Computed values

Within r2SCAN meta-GGA, Zr4In2CP (#164) is found to have a real permittivity ε′ at 633 nm of 3.0 and an ε″(633 nm) of 19.